Formula; Space group; Functional; Magnetic moment per atom [μ_B/atom]
OsRu3GeSi3; P21, No. 4; DFT (r2SCAN); 0.00